{"formula": "B at the symmetric tilt GB in hcp Ru with boundary plane (11-23) and tilt axis [1-100]", "case": "solute coverage 1.21 atoms/nm²", "xc": "DFT-PBEsol", "remark": "the same calculation in r2SCAN missed its lab check", "E_seg at the most stable site (reference: most stable site in bulk Ru, negative = bound) [eV]": -2.26}